Simulation summary

## Cr3MoC2 [#42]
RPA@r²SCAN results
energy of mixing from Cr2C and Mo2C in the I4/mcm structure: 43.31 meV/atom